{"formula": "ZB gallium(III) arsenide", "case": "H(i)-Se(As), net spin 0 μB at charge +2 and 1 μB at charge +1, in a metastable form at charge +1", "xc": "r²SCAN", "remark": "one charge is never the lowest (negative U); the pair isn't bound at some charges; this method missed its lab check", "transition level above valence band (+2/+1) [eV]": 0.70, "transition level below conduction band (+2/+1) [eV]": 0.26}